{"formula": "h-BN-like AlN with 16.7% Gd substitution on the cation sublattice, layers constrained to be planar", "case": "cell and ions relaxed to zero stress, single Al₄₀Gd₈N₄₈ SQS cell", "xc": "HSE06 on r2SCAN+rVV10 geometries", "remark": "not checked against measurements; 4f levels left out", "highest occupied level relative to that of the wurtzite phase, aligned at the anions [eV]": 1.02, "conduction band minimum relative to that of the wurtzite phase, anion-aligned [eV]": -0.17}
{"formula": "amorphous TiO₂ with 4.1 OH per 100 Å² of surface", "case": "reaction O-H* + Hf(NMe2)4 → O-Hf(NMe2)3* + HNMe2 (Hf(NMe2)4 = tetrakis(dimethylamido)hafnium) at a full inhibitor layer of 3-hexyne (bound by hexyne + H* → C6H11*; 2.7 per nm²), simulation cell cross-section 1.46 nm²", "xc": "optB88-vdW//r2SCAN+rVV10", "remark": "not checked against measurements; an unconfirmed saddle; one patch of a glass that a learned potential made", "apparent barrier (transition state vs. separated reactants) [eV]": 0.04, "ΔE‡ (from the adsorbed state) [eV]": 0.98, "shift of the transition-state energy by the inhibitor, inhibited less uninhibited surface, each at its best site [eV]": 2.21}